First-principles data

A Zn atom (bonded to 4 O at 1.89 to 2.31 Å) in low-density a-InGaZnO<sub>4</sub> model with ρ = 5.24 g·cm⁻³ (defect-free, quenched sample 8) was studied in LAK on r2SCAN geometries (remark: such values missed their lab check; a learned potential made the glass; the sign means little, as η is near 1), where its zinc-67 quadrupolar coupling C_Q equals 35.8 MHz.

Within r2SCAN+rVV10//rev-vdW-DF2, SiH<sub>2</sub>OC(CH<sub>3</sub>)(CHC(CH<sub>3</sub>)(O))* → acac* + SiH<sub>2</sub>* on Co(0001) (acac: acetylacetonate) (remark: not checked against measurements) is found to have a reaction energy at infinite separation of the adsorbed species of 0.24 eV.

gas-phase PdI homolysis to Pd and I was studied in CCSD(T)//ωB97X-D3(BJ) (remark: not checked against measurements; includes a large, rough spin-orbit shift), where its bond strength (BDE, 0 K) equals 2.04 eV.

Within ωB97M-V//ωB97X-D3(BJ), electron-impact ion-pair formation from gas-phase MoF<sub>5</sub>(NH<sub>2</sub>) giving MoF<sub>4</sub>(NH<sub>2</sub>)⁺ and F⁻ (remark: not checked against measurements) is found to have a thermodynamic threshold energy at 0 K of 9.28 eV.

Y incorporated on the Hf sublattice (Y<sub>Hf</sub>) in HfZrO<sub>4</sub> (space group Pc, #7) (net spin 1 μB at charge 0 and 0 μB at charge -1) was studied in HSE06 hybrid DFT (remark: the same atoms are lower as another defect; the host also self-traps holes; from an extrapolated curve; such barriers missed their lab check, and real ones can be far lower), where its classical hole-capture energy barrier from the crossing of the configuration-coordinate curves, initial charge -1 equals 0.06 eV and its Marcus barrier for hole capture in charge state -1 equals 0.08 eV.

the aqueous cleavage of the Si-Si bond of SiHF2-SiH3 (a cluster model of silicon) by F⁻ (3 further explicit waters, etchant at 1 mol/L, associative path) was studied in PBE0-D3(BJ)/SMD//B3LYP-D4 (remark: this method missed its lab check; in ωB97M-V/SMD it lies below a neighboring minimum, so is no barrier from that side), where its ΔG(TS4) vs. separated reactants (2 H transfers, 25 °C) equals 27.6 kJ mol⁻¹.

Within ωB97X-D3(BJ), the bimolecular gas-phase exchange AlF<sub>3</sub> + BH<sub>3</sub> → AlHF<sub>2</sub> + BH<sub>2</sub>F is found to have an Al-H bond length in the first product (bond formed by the reaction) of 1.56 Å, a Mayer bond order (MBO) of the newly formed Al–H bond in the first product of 0.97, a Hirshfeld charge of Al in the first product of 0.72 e, a B-F bond length in the second product (bond formed by the reaction) of 1.32 Å, a Mayer bond order (MBO) of the newly formed B–F bond in the second product of 1.21 and a charge on the boron centre in the second product by Hirshfeld partitioning of 0.26 e.

A free-standing wire, 0.61 nm across and running along [110], of ZrN (space group Fm-3m, #225) (8 atoms per repeat, as Zr4N4, 300 K, current along the wire) was studied in RPBE on rescaled r2SCAN geometries (remark: not checked against measurements), where its ballistic conductance at E − E<sub>F</sub> = -0.2 eV equals 2.92 G₀, its ballistic conductance at E − E<sub>F</sub> = -0.1 eV equals 2.21 G₀, its ballistic conductance at E − E<sub>F</sub> = +0.1 eV equals 1.05 G₀ and its ballistic conductance at E − E<sub>F</sub> = +0.2 eV equals 2.96 G₀.

A Ga atom (bonded to 4 O at 1.78 to 1.90 Å) in amorphous In-Ga-Zn-O (In:Ga:Zn = 2:2:1) (defect-free, quenched sample 4) was studied in LAK on r2SCAN geometries (remark: such values missed their lab check; a learned potential made the glass), where its ⁷¹Ga quadrupole coupling C_Q (eQV_zz/h) equals -25.9 MHz.

The etch step (*Si)GeH(OH)2 + HCl(g) → *SiH + GeHCl(OH)2(g) (HCl breaking the last Ge-Si back bond) on Si(111), with one H on each top Si atom (1.15 nm² cell) was studied in transition-state theory on HSE06-D3(BJ)//r2SCAN+rVV10 with a CCSD(T) cluster correction (remark: r2SCAN+rVV10 missed its lab check on barriers), where its log base 10 of the number of barrier crossings per second per open site from the gas at 25 °C and 1 Torr equals -23.3, its log base 10 of the number of barrier crossings per second per open site from the gas at 250 °C and 1 Torr equals -12.4, its log base 10 of the number of barrier crossings per second per open site from the gas at 600 °C and 1 Torr equals -6.5, its log10 of the rate constant in s⁻¹ for reaction from the adsorbed state at 25 °C equals -17.7, its log10 of the rate constant in s⁻¹ for reaction from the adsorbed state at 250 °C equals -4.9 and its log10 of the rate constant in s⁻¹ for reaction from the adsorbed state at 600 °C equals 2.0.

Within rev-vdW-DF2, CF3COOH adsorbed on bare CoSi2(111), ending in a Si-Co-Si trilayer (coverage 0.91 per nm², reacted: split into OH (on Co and Si) and C2OF3 (on Co and Si), 1 C-O bond opened) (remark: not checked against measurements; other products may be lower) is found to have a reactive adsorption energy from the gas (negative if exothermic) of -1.70 eV.

Within rev-vdW-DF2, SiMe3(NMe2) adsorbed on bare RuO2(110) (coverage 0.85 per nm², intact) (remark: at best metastable, as a reacted form is lower in r2SCAN+rVV10) is found to have a shortest bond from adsorbate N to surface Ru of 2.42 Å.

Within HSE06 on r2SCAN geometries, β-Ga2O3 (C2/m) with Si on 2.5% of the Ga sites (9.5×10²⁰ cm⁻³) (periodic array of neutral dopants, site beside 4 O, at the undoped r2SCAN lattice, no spin-orbit coupling) (remark: not checked against measurements) is found to have a number of delocalised electrons contributed per dopant of 1 and a computed energy gap of the pure host crystal of 4.151 eV.

Within optB88-vdW//r2SCAN+rVV10, the reaction MoCl5 → MoCl4* + Cl* at a full inhibitor layer of hexanethiol (bound by HexSH + OH* → C6H13S* + H2O; 4.5 per nm²), less one molecule per cell, on amorphous Al<sub>2</sub>O<sub>3</sub> surface with an OH density of 7.2 nm⁻² (1.11 nm² cell) (remark: not checked against measurements; one patch of a glass that a learned potential made; the slab has a lower form; the top may be a constrained point on the way into the layer) is found to have a transition-state energy relative to the separated reactants of -0.14 eV, an activation barrier from the adsorbed state of 0.91 eV and an increase in TS energy caused by the inhibitor, relative to the uninhibited surface, each at its best site of 1.44 eV.

N on O's site in amorphous In-Ga-Zn oxide (In:Ga:Zn = 1:2:1) (at an O site originally bonded to Ga at 1.84 Å, Ga at 1.93 Å, In at 2.10 Å, Zn at 2.30 Å) was studied in r2SCAN meta-GGA (remark: a learned potential made the glass; not checked against measurements, and a related check on crystals missed; the RPA puts such levels lower in energy; one site in one model), where its trap depth E<sub>c</sub> − E<sub>t</sub> (+/-) equals 0.89 eV.

The reaction HCl(g) → HCl(surface, split or whole) on hydroxylated monoclinic HfO<sub>2</sub>(-111) with 2.3 × 10¹⁴ terminal and 2.3 × 10¹⁴ bridging OH cm⁻², after adsorbing 3.1 × 10¹⁴ HCl cm⁻² (1.31 nm² cell) was studied in HSE06//r2SCAN+rVV10 (remark: not checked against measurements; a rebuilt layer, which a real surface needn't reach), where its integral reaction energy at this coverage, averaged from zero coverage equals -1.51 eV and its avg. reaction energy, initial coverage 1.5 nm⁻², final coverage as stated equals -1.40 eV.

Within r2SCAN meta-GGA, Rh (space group Fm-3m) (in shear on (111) along [-1-12], other stresses relaxed) (remark: this method missed its lab check) is found to have an ideal shear strength (first maximum of the true stress) of 20.8 GPa and a τ<sub>ideal</sub>/G of 0.144.

A Zn atom (neighbours O at 1.94, 1.95 and 2.01 Å; nearest metal Zn at 2.90 Å; 3.78 Å from the defect) at an O vacancy holding one H (charge 0; as H on metal; the missing O was bonded to 1 Ga and 3 Zn; nearest metals Zn at 1.7 Å, Zn at 1.9 Å, Zn at 2.3 Å, Ga at 2.7 Å and Zn at 3.3 Å) in amorphous gallium zinc oxide with an atomic Ga:Zn ratio of 1:2 was studied in LAK on r2SCAN geometries (remark: not checked against measurements; a learned potential made the glass; the isotropic part lacks core polarization; this form is never the stable one in HSE06), where its isotropic HFCC of ⁶⁷Zn equals 113 MHz, its smallest-magnitude ⁶⁷Zn A-tensor principal component equals 106 MHz, its intermediate-magnitude principal component of the zinc-67 hyperfine interaction equals 109 MHz and its ⁶⁷Zn hyperfine tensor eigenvalue of greatest magnitude equals 125 MHz.

The reaction Si2H6(g) → Si2H5* + H* (dissociative adsorption; Si2H5 goes to the P atom and H to the Si atom) at the two atoms of one dimer (bare Si and bare P) on clean Si(001)-(2×1) surface (2.36 nm² cell) was studied in RPBE//r2SCAN+rVV10 (remark: r2SCAN+rVV10 missed its lab check on barriers), where its activation energy from the adsorbed state equals 0.45 eV, its transition-state energy relative to the separated reactants equals 0.57 eV, its reverse activation energy equals 1.43 eV and its effective energy barrier (largest climb from any state to any later state on the path) equals 0.57 eV.

Interstitial O in CoSi (space group P213) (most stable site, O next to 2 Si and 2 Co, O taken from O2 gas) was studied in r2SCAN+rVV10 on rescaled r2SCAN geometries (remark: not checked against measurements), where its heat of solution without zero-point correction equals 1.16 eV and its zero-point-corrected dissolution energy (zero-point term from r²SCAN) equals 1.22 eV.

Within r2SCAN ΔSCF, an In atom (neighbours O at 2.13, 2.16, 2.17, 2.19 and 2.34 Å; H at 1.89 Å; nearest metal Ga at 3.24 Å; 1.89 Å from the defect) at interstitial H (charge -1; as H on metal; nearest metals In at 1.9 Å, In at 2.0 Å, Ga at 2.8 Å, Ga at 3.2 Å and In at 3.4 Å) in amorphous indium gallium oxide with an atomic In:Ga ratio of 3:1 (remark: not checked against measurements; a learned potential made the glass; usually not the lowest form at this charge; without the cell's charged background, about 0.2 eV higher per unit of positive charge) is found to have an E<sub>B</sub>(In 3d) − ⟨E<sub>B</sub>(In 3d, defect-free film)⟩ of -0.52 eV.

Within ωB97M-V/SMD//B3LYP-D4 with no outer waters, [Co(H<sub>2</sub>PO<sub>4</sub>)(H<sub>2</sub>O)<sub>5</sub>]⁺(aq) (octahedral, quartet, ligand bound by 1 phosphoryl O, protonated at phosphoryl O ×2; ligand, in any protonation state: phosphate) is found to have an E<sub>HOMO</sub> of -10.306 eV, a lowest unoccupied molecular orbital (LUMO) energy (state may be diffuse) of 0.423 eV, a gas-to-solution transfer energy (continuum solvent model) of -405.3 kJ mol⁻¹ and a dipole moment (origin at the center of mass) of 18.82 D.

An O atom (bonded to 1 In and 3 Zn at 1.91 to 2.25 Å) in amorphous In-Ga-Zn-O (In:Ga:Zn = 1:1:4) (defect-free, quenched sample 2) was studied in r2SCAN with semicore states (remark: such values missed their lab check; a learned potential made the glass; the sign means little, as η is near 1), where its ¹⁷O C_Q equals 0.84 MHz.

Within LAK on r2SCAN geometries, a Zn atom (bonded to 3 O and 1 H; to 4 O without the defect; 1.71 Å from the defect) at an O vacancy holding two H (charge 0; as two H on metals; the missing O was bonded to 2 Ga and 1 Zn; nearest metals Ga at 1.7 Å, Zn at 1.9 Å, Ga at 2.9 Å, Zn at 3.4 Å and Zn at 3.6 Å) in amorphous gallium zinc oxide with an atomic Ga:Zn ratio of 1:5 (remark: such values missed their lab check; a learned potential made the glass; includes a lasting rearrangement of the glass) is found to have a zinc-67 quadrupolar coupling C_Q of 12.2 MHz.

Al(acac)(CH3)2 adsorbed on Al-terminated θ-CuAl2(001) (acac: acetylacetonate) was studied in RPBE//rev-vdW-DF2 (remark: the same calculation in rev-vdW-DF2 missed its lab check), where its E<sub>ads</sub> (negative if bound) equals -0.24 eV and its ΔE<sub>f</sub> [Al(s), CH<sub>4</sub>(g), H<sub>2</sub>O(g), H<sub>2</sub>(g) reference] equals 5.55 eV.

Within r2SCAN meta-GGA, Al solute atom at an Cu lattice site, coherent TB on (111), in Cu (space group Fm-3m, #225) (remark: this method missed its lab check) is found to have a change in fault energy per 1% of sites, estimated for a dilute random solid solution of -2.6 mJ/m².

Within r2SCAN+rVV10, bare Al(111) following nitrogen adsorption, 3.6 × 10¹⁴ cm⁻² N added (0.83 nm² cell) (remark: a rebuilt layer, which a real surface needn't reach; from a provisional projection) is found to have a back-bond strength as mean ICOHP before modification, Al–Al bonds that stay intact at surface Al bonding to 1 added N of -1.97 eV and a mean ICOHP of the intact Al–Al back bonds after modification, for surface Al bonded to 1 added N of -1.61 eV.

P incorporated on the Be sublattice (P<sub>Be</sub>) in alpha-BeO (charge +3, no free-carrier scattering, 1e20 defects/cm³, averaged over directions) was studied in r2SCAN + T-matrix and Boltzmann transport (remark: this method missed its lab check on dopants that give free carriers; the defect's scattering is probably a little low), where its phonon heat conductivity at a temperature of 200 K equals 223 W/m·K, its phonon heat conductivity at a temperature of 400 K equals 114 W/m·K and its phonon heat conductivity at a temperature of 600 K equals 83.0 W/m·K.

the fourth transition state in the aqueous cleavage of the Si-O bond of Si(OH)3-OSn(OH)3 (a cluster model of a silicate of Sn) by HF2⁻ (3 further explicit waters, etchant at 1 mol/L, associative path; at this point: Si-O breaks and H transfer) was studied in ωB97M-V/SMD//B3LYP-D4, where its Si–O(leaving group) Wiberg bond index equals 0.18, its intrinsic atomic orbital (IAO) charge on the Si center equals 1.94 e and its leaving O atom charge (IAO) equals -0.89 e.

Within B2GP-PLYP-D3(BJ)//ωB97X-D3(BJ), gaseous InCl3(NCMe) (name: (acetonitrile)trichloroindium) (remark: not checked against measurements) is found to have a VIE of 10.73 eV, an AIE of 9.82 eV, an adiabatic EA (anion relaxes to weakly associated fragments) of 1.95 eV and a vertical electron detachment energy of the weakly bound anionic fragment complex of 3.96 eV.

MoCl5 adsorbed on a full inhibitor layer of thiophene (bound by thiophene → C4H4S*; 2.6 per nm²), less one molecule per cell, on bare Mo(110) (1.54 nm² cell) was studied in r2SCAN+rVV10 (remark: not checked against measurements), where its adsorption energy for molecular (undissociated) adsorption, negative if favorable equals -4.36 eV.

rutile-structured TiO<sub>2</sub> with Ti-site Hf substitution (5 in 8 f.u.) (one quasi-random cell, stress-free, space group Imm2, the ideal rutile cell's axes a ≤ b) was studied in DFT (PBEsol) (remark: not checked against measurements), where its unit cell parameter a equals 4.760 Å, its unit-cell dimension b equals 4.760 Å, its c-axis lattice constant equals 3.111 Å, its volume per formula unit equals 35.23 Å3 and its largest departure of a unit-cell angle from 90° equals 0.8 degrees.